{"formula": "Zn₄AuNi₃Sr₂", "sg": "Amm2, no. 38", "xc": "r2SCAN", "remark": "doubtful", "excess enthalpy over a mechanical mixture of I4/mmm SrAu₂Zn₂ and I4/mmm SrNi₂Zn₂ [meV atom⁻¹]": -5.255}